crystal & system & method & remark & binding energy (positive if bound) relative to a free NH radical (charge 0 before and after) [eV] & binding energy (positive if bound) relative to a free NH radical (Fermi level at the CBM of amorphous Al2O3) [eV] \\
\hline
V_O with NH added, near the amorphous Al2O3/amorphous SiO2 interface & 1.2 Å into the amorphous Al2O3 from interface 1 & DFT (r2SCAN) & one site in one model; not checked against measurements & 6.95 & 6.95 \\